1. germanium tetrafluoride (C2/c, No. 15), (010) plane strained biaxially by +2%: r2SCAN+D3(BJ) conduction-band effective mass 0.72 m₀